Computed values

When ordered RhCoHgAl0.75Ga0.25 [P-43m] is calculated with SOGGA (remark: doubtful: it includes the strain energy of another functional's geometry), the RhCoHgAl–RhCoHgGa mixing energy (F-43m endmembers as reference) is -0.969 meV per atom.
We ran MACE-MPA-0 (machine-learned potential) on ordered RhCoHgAl0.5Ga0.5 [P-4m2] and found that its RhCoHgAl–RhCoHgGa mixing energy (F-43m endmembers as reference) is 0.998 meV per atom.